Computed values

## amorphous Ga2O3, O atom (neighbours Ga at 1.85 Å (which has 4 O), Ga at 1.92 Å (3 O), Ga at 1.92 Å (5 O); 3.23 Å from the defect) at an O vacancy (charge +1; the missing O was bonded to 2 Ga; nearest metals Ga at 1.7 Å, Ga at 1.9 Å, Ga at 3.0 Å, Ga at 3.5 Å and Ga at 3.6 Å)
r2SCAN results
remark: a learned potential made the glass; this form is never the stable one in HSE06
net s spin on the atom (in its PAW sphere): 0.007 electrons
net p spin on the atom (in its PAW sphere): 0.057 electrons

## dissociative electron attachment to gas-phase IrOBr yielding IrBr⁻ + O
CCSD(T)//ωB97X-D3(BJ) results
remark: not checked against measurements; some of this molecule's thresholds have a large triples correction; spin-contaminated; a ground state's spin is unsure
thermochemical threshold energy at 0 K: 3.29 eV

## InAl7N8 (Cm, #8), Si at the In position (SiIn), chemically ordered alloy, μ − μ_element = -2.71 eV for Si and 0 eV for In
r²SCAN with HSE06 band edges results
remark: not checked against measurements
formation energy with Fermi level at valence band top (charge +1): -3.18 eV
formation energy with Fermi level in mid gap: -0.92 eV

## ZrO2 (zirconia) (Pca21, #29), Ir at the Zr position (IrZr)
r²SCAN with HSE06 band edges results
remark: spin-orbit coupling matters here, and is left out; less sure for a partly filled d or f shell; the host's gap may be too narrow
transition level above valence band (+2/+1): 1.28 eV
transition level below conduction band (+2/+1): 4.22 eV
transition level above valence band (+1/0): 1.92 eV
transition level below conduction band (+1/0): 3.58 eV
transition level above valence band (0/-1): 2.65 eV
transition level below conduction band (0/-1): 2.85 eV

## an isolated pair of neutral Ni and Cd atoms, lowest electronic state found, relative to the separate atoms
scalar-relativistic LDA results
remark: not checked against measurements
interaction energy (0.7 Å apart): 603.6 eV
interaction energy (0.8 Å apart): 362.9 eV
interaction energy (0.9 Å apart): 227.4 eV
interaction energy (1 Å apart): 144.6 eV
interaction energy (1.1 Å apart): 92.18 eV
interaction energy (1.2 Å apart): 58.05 eV

## amorphous In-Ga-Zn oxide (In:Ga:Zn = 1:1:2), In atom (bonded to 6 O at 2.13 to 2.37 Å), defect-free, quenched sample 3
LAK on r²SCAN geometries results
remark: such values missed their lab check, which had only other elements; a learned potential made the glass
quadrupole coupling C_Q of ¹¹⁵In: -125 MHz

## Si2H6/Mo(110), clean surface, adsorbed without dissociation, 0.89/nm²
RPBE results
remark: partly dissociated, with a bond stretched by over 18%; at best metastable, as a reacted form is lower in r2SCAN+rVV10
shortest bond from adsorbate Si to surface Mo: 2.50 Å

## β-Si3N4 (P63/m), Bi on Si's site, net spin 1 μB at charge 0 and 0 μB at charge -1, in a metastable form at charge -1
HISS results
remark: one charge is never the lowest (negative U); such values missed their lab check
relaxation energy (charge 0, from the geometry of charge -1): 0.96 eV
Huang Rhys factor (charge 0, from the geometry of charge -1): 33
effective phonon energy (charge 0, along the 0/-1 configuration coordinate): 24 meV
relaxation energy (charge -1, from the geometry of charge 0): 0.94 eV
Huang Rhys factor (charge -1, from the geometry of charge 0): 29
effective phonon energy (charge -1, along the 0/-1 configuration coordinate): 27 meV

## (Ca, Zr)-codoped w-GaN with Ca on 16.7% and Zr on 16.7% of cation sites, fully relaxed, one Ga32Ca8Zr8N48 SQS, lowest unconstrained polarization switching pathway found for 48 f.u.
HSE06 on r²SCAN+rVV10 geometries results
calculated band gap (at the transition state): 2.77 eV

## zinc-blende InP (F-43m), I on P's site
HSE06 results
distance from the I atom to its nearest neighbour, In (charge +2): 2.95 Å
displacement of the I atom from the lattice site (charge +2): 0.03 Å

## diffusion of the Al self-interstitial along the coincidence interface of Al3Sc(111) with O-terminated α-quartz SiO2(0001), domain-matched at 3:4 surface unit cells, 30° twist, SiO2 carrying strains of 1.7% and 1.7%
RPBE results
remark: the same calculation in r2SCAN missed its lab check; an idealized interface; a lower structure may exist
segregation energy from the same defect in bulk Al3Sc (negative if bound): -2.51 eV

## gas-phase ion-pair formation e⁻ + Ir(Me-amd)(C2H4) → Ir(C2H4)⁺ + Me-amd⁻ + e⁻, Me-amd: N,N'-dimethylacetamidinato
r²SCAN-D4//ωB97X-D3(BJ) results
remark: not checked against measurements
thermochemical threshold energy at 0 K: 9.57 eV

## amorphous In-Ga-Zn oxide (In:Ga:Zn = 3:1:1), Ga atom (neighbours O at 1.86, 1.87, 1.93, 1.98 and 2.05 Å; nearest metal In at 3.00 Å), defect-free, quenched sample 2
LAK ΔSCF on r²SCAN geometries results
remark: not checked against measurements; a learned potential made the glass
core-level Ga 2p binding-energy shift (relative to its element's mean in the defect-free film): -0.26 eV

## gas-phase dissociative electron attachment e⁻ + dmap → (CH3)2NCH2CHO + CH3⁻, parent molecule: 1-dimethylamino-2-propoxyl radical
B2GP-PLYP-D3(BJ)//ωB97X-D3(BJ) results
remark: not checked against measurements
thermochemical threshold energy at 0 K: 0.31 eV

## Al on Si's site in a stack of amorphous SiO2 between TaN(001) electrodes with 4.0 more O per nm², 2.4 Å from the electrode's outer plane at interface 1, at a site bonded to 4 O, 8.0×10¹³ per cm²
LAK results
remark: one site in one model; the defect moves or rebonds away from this site; includes another atom's leaving its site; not checked against measurements
formation energy at the electrode's Fermi level (against fcc Al and Si): -1.25 eV

## W_2/α-cristobalite SiO2(101), Cl coverage 4.9 per nm², adsorbed without reacting with the surface
HSE06+D3(BJ)//r²SCAN+rVV10 results
remark: the same calculation in r2SCAN+rVV10 missed its lab check; rests on an intact structure that is metastable against reacting with the surface
energy of the heaped or upright form less the flat-lying form: 0.14 eV